Calculated properties

crystal, symmetry, theory, remark, theoretical band gap [eV]
tetragonal Al2Ir3Zn2, I4/mmm, r²SCAN, -, 0.00
orthorhombic S3Tb2, Pnma, HSE, 4f levels left out, 1.48
triclinic Bi16F32O7S, P1, r2SCAN+rVV10, -, 4.20
trigonal BeBiHSr, P-3m1, DD-r2SCANH with spin-orbit coupling, -, 0.81
tetragonal GeHgIn2N4, I-42m, r2SCAN+rVV10, -, 0.00
monoclinic H2MgO4Pt, P21/c, r²SCAN, -, 1.69
monoclinic Ir8K15O30Sc7, C2/m, HSE, -, 3.40
tetragonal HgTe2Zn, I-42d, HSE, -, 1.05
tetragonal Cd2Cu2O5, P42/m, HSE, -, 0.00
orthorhombic CrO4Pd, Cmmm, HSE, -, 1.47
cubic Cs2F6GaIn, Fm-3m, HSE, -, 4.83
orthorhombic O11Sr3Ti4, Cmmm, HSE, -, 3.04